Calculated properties

Q: What does r2SCAN+rVV10 give for the reaction Ge-Se + HCl → Ge-Cl + H-Se of one molecule with one Ge-Se bond in amorphous-phase GeSe (at one typical 2.4 Å bond of the attacked GeSe4 unit, leaving Se shared by 2 Ge with a bond angle of 98°, transition-state values) (remark: a learned potential made the glass; the highest of 2 saddles; a higher saddle may lie on the way)?
A: The Bader atomic charge Q of the attacked germanium centre is 0.99 e, the Bader charge of the leaving selenium is -0.13 e, the net Bader charge on the reacting molecule's Cl is -0.65 e and the atoms-in-molecules (AIM) net charge of the transferred hydrogen is 0.01 e.